DFT results

Calculations on the etch step (*Ge)(*GeF)GeF2 + HF(g) → (*Ge)GeF3 + *GeHF (HF breaking the Ge-Ge chain bond; once the site has reacted with 1 F2) on F-covered Ge(110) with one adatom bound to each topmost Ge (1.36 nm² cell) with r²SCAN+rVV10 (remark: this method missed its lab check on barriers) yield an activation energy E$_{a}$ with respect to the adsorbed reactant state of 1.42 eV, a barrier height relative to the separated reactants of 0.95 eV and a reverse barrier height of 1.46 eV.

With rev-vdW-DF2//r²SCAN+rVV10, we obtain for the etch step (*O)SiF3 + CF3(g) → *O• + SiF3(CF3)(g) (CF3• breaking the last Si-O back bond, from the Si side; once the site has reacted with 1 HF) on a-SiO$_{2}$ surface, F surface density 4.1 nm⁻² (at a site where one Si atom starts bonded to F at 1.56, F at 1.56, F at 1.57, O at 1.60 Å, 1.45 nm² cell) (remark: r2SCAN+rVV10 missed its lab check on barriers; one patch of a glass that a learned potential made; one site of one small amorphous model; semilocal DFT tends to lower or remove radicals' barriers; the surface is metastable, as it has a lower form) an energy barrier from the adsorbed state of 2.58 eV, a TS energy relative to separated reactants of 2.31 eV, a reverse activation barrier relative to the adsorbed products of 0.07 eV and a highest overall barrier between any state and a later state, with the desorption step counted of 2.67 eV.